harmonic transition-state theory on rev-vdW-DF2 run on surface reaction H₂O_ads → OH_ads + H_ads on Ru(0001) with 2.0 × 10¹⁴ cm⁻² of preadsorbed CH₂CHCHCH₂, slab cell with a surface area of 1.02 nm² (remark: this method missed its lab check on clean surfaces' barriers; any barrier to entering the layer is left out) finished: log10 of the reaction probability per collision from the gas (300 °C, if the layer doesn't block it) = -3.1
harmonic transition-state theory on r2SCAN+rVV10//rev-vdW-DF2 run on the reaction HCOOH* → COOH* + H* on Mo(110) precovered with 10.7 CO per nm², 1.12 nm² cell (remark: the same calculation in rev-vdW-DF2 missed its lab check on clean surfaces' barriers; the barrier may be too high, as the path starts above the reactants' lowest state; any barrier to entering the layer is left out) finished: log10 of the reaction probability per collision from the gas (300 °C, if the layer doesn't block it) = -2.9